Formula; Symmetry; Case; measured; Theory; Remark; Result
2H-stannic sulfide; -; neutral sulfur on the tin site (S_Sn), 27-atom cell, S-rich; -; r²SCAN+rVV10; doubtful: it includes the strain energy of another functional's geometry; ΔE_f 1.6 eV
TiRhCoZn; F4̄3m, cubic; (110) facet, 6.2 Å film; -; OFR2; -; near-Fermi-level density of states (DOS, window half-width ≈ 0.2 eV) 0.679 states/eV per atom
Pb₈SSe₇; Pmmm, orthorhombic; neutral sulfur on the selenium site (S_Se) (site 3 of 4), 32-atom cell; -; revM11; -; "computed largest gap near E_F 5.583 eV; computed E_gap (HOMO-LUMO) 5.583 eV"
CaIn₃Bi₂; C2/c, monoclinic; (100) facet, 10.6 Å film; -; HSE06 hybrid DFT; doubtful: it includes the strain energy of another functional's geometry; surface formation energy 0.5 J/m^2
Sc₅Ge₃; P6₃/mcm, hexagonal; substitutional ruthenium impurity at the germanium site (Ru_Ge), 1 in 12; -; HSE06 hybrid DFT; -; substitution energy E_sub 1.3 eV
Ni2MnGa; I4/mmm; (100) surface, 7.5 Å film; bulk Ni2MnGa (phase not stated): band gap = 0 eV (metallic, no gap); MS0; -; computed VBM–CBM gap 0.0 eV
NaLiTa2S4; P-3m1; -; -; mBEEF; -; hole eff. mass (directional harmonic avg.) 0.619 m0
NaAlPb2O6; R3; Pd substituting for Na, 1 in 4; -; SCAN; doubtful: the moment doesn't fit the electron count, so bands are partly filled on this k-mesh; "total spin magnetic moment of the cell 1.633 μB; largest on-site spin moment 1.379 μB"
V2Cr3; I4/mmm; Ta substituting for V, 1 in 10; -; r2SCAN meta-GGA; -; near-Fermi-level density of states (DOS, window half-width ≈ 0.4 eV) 0.749 states/eV per atom
ZrCoSi; P4/nmm; (100) surface, 9.3 Å film; -; r2SCAN meta-GGA; -; near-Fermi-level density of states (DOS, window half-width ≈ 0.2 eV) 0.667 states/eV per atom
LaZn₂In; -; (001)-oriented slab, about 8 Å thick (on the ordered crystal's own axes), with Cd for the outermost In; -; r2SCAN meta-GGA; -; computed VBM–CBM gap 0.0 eV
TiMnRuAl; F-43m; -; -; r²SCAN+rVV10; doubtful; "near-Fermi-level density of states (DOS, window half-width ≈ 0.4 eV) 0.805 states/eV per atom; spin polarization ratio near the Fermi energy -29.84 %; largest on-site spin moment 3.552 μB"
Zr₃In; P6₃/mmc, hexagonal; -; -; r2SCAN meta-GGA; doubtful: the average over energy may be far from the value at the Fermi level itself, and can even change the other way; near-Fermi-level density of states (DOS, window half-width ≈ 0.4 eV) 0.884 states/eV per atom
CuGaBr₄; C2, monoclinic; -; -; r2SCAN meta-GGA; -; "strong optical absorption onset E_onset at 10 μm⁻¹ 2.724 eV; reflectance R at λ = 589 nm 13.88 %; real part of the complex refractive index at 589 nm 2.188; absorption index k at 589 nm 0.013; real part of the complex refractive index at 193 nm 2.094; absorption index k at 193 nm 0.338"
AgCl; R3m; (11-20) surface, 6.3 Å film; AgCl (Fm-3m): electron affinity = 3 eV; r2SCAN meta-GGA; -; electron affinity χ 4.4 eV
LaCuZnGa₂; I4̄m2, tetragonal; substitutional nickel impurity at the copper site (Ni_Cu), 1 in 5; -; DFT (PBEsol); -; near-Fermi-level density of states (DOS, window half-width ≈ 0.4 eV) 0.500 states/eV per atom
Rb₂MgCl₂Br₂; I4/mmm, tetragonal; (001) facet, 8.4 Å film; -; HSE06+BSE; -; "binding energy E_bind of the lowest momentum-direct exciton 1.548 eV; lowest dipole-allowed exciton energy 4.121 eV"
K₅CoSeO₂; P4/mmm, tetragonal; substitutional arsenic impurity at the selenium site (As_Se), 1 in 4; -; r²SCAN+rVV10; doubtful: it includes the strain energy of another functional's geometry; substitution energy E_sub 2.5 eV
Hf₅IrGa₂; Fmmm, orthorhombic; -; -; vdW-DF-cx; -; near-Fermi-level density of states (DOS, window half-width ≈ 0.4 eV) 1.015 states/eV per atom
BaAu₂GeTe₄; I222, orthorhombic; (010) facet, 15.9 Å film; -; PBEsol+D3(BJ); -; computed minimum direct energy gap 0.652 eV
Mo3VSe8; Pmm2; neutral Se vacancy (site 2 of 4), 24-atom cell; -; r²SCAN+rVV10; -; "mean outward relaxation of the nearest neighbours around the defect 0.042 Å; max. displacement of host atoms 0.118 Å"
As2Se3; C2/m; Co substituting for As (3-fold site), 1 in 12; -; r²SCAN+rVV10; -; "lattice parameter a 13.53 Å; unit-cell parameter b 3.702 Å; unit cell dimension c 9.589 Å; average distance from the dopant site to its 3 nearest neighbors 2.356 Å; volume change per atom -1.183 %"
Mg₃Cd₂Zn₂O₇; Cm, monoclinic; -; -; HSE06 hybrid DFT; -; "computed largest gap near E_F 2.330 eV; computed E_gap (HOMO-LUMO) 2.330 eV"
Ba4PoI4; C2/m; (110) surface, 9.2 Å film; -; rev-vdW-DF2; -; IP 2.9 eV
rubidium silicofluoride; Fm3̄m, cubic; (110) facet, 8.9 Å film; -; HSE06@PBE; -; computed VBM–CBM gap 8.6 eV
Mg₂Pd₉Au; P4/mmm, tetragonal; substitutional nickel impurity at the gold site (Ni_Au), 1 in 4; -; r²SCAN+rVV10; -; "near-Fermi-level density of states (DOS, window half-width ≈ 0.4 eV) 0.820 states/eV per atom; spin polarization ratio near the Fermi energy -7.03 %; largest on-site spin moment 1.128 μB"
VW; Cmmm, orthorhombic; (100) facet, 7.7 Å film; -; PBEsol+DMFT; -; "largest paramagnetic-state d-shell local moment at long times 1.198 μB; largest instantaneous d-shell magnetic moment 2.253 μB; effective mass enhancement 1.592"
MoRh₂Cu; I4/mmm, tetragonal; (100) facet, 5.8 Å film; -; r2SCAN meta-GGA; -; near-Fermi-level density of states (DOS, window half-width ≈ 0.2 eV) 1.109 states/eV per atom
Fe₁₃CoIr₂; P4/mmm, tetragonal; -; -; r2SCAN meta-GGA; -; total magnetic moment per atom 2.4 Bohr magnetons per atom
BaPdO3; P63mc; (10-10) surface, 4.9 Å film; -; HSE06 hybrid DFT; -; "average nearest-neighbor distance ⟨d_NN⟩ 2.131 Å; separation of the film's two opposite outermost atomic planes 2.998 Å; separation of the closest pair of atoms 1.996 Å"
P₄N₆O; Pnnm, orthorhombic; (010) facet, 6.9 Å film; -; DFT (PBEsol); -; computed VBM–CBM gap 2.2 eV
ZnGa2S2TeSe; P1; -; -; LDA+U; -; m_e* 0.16 m0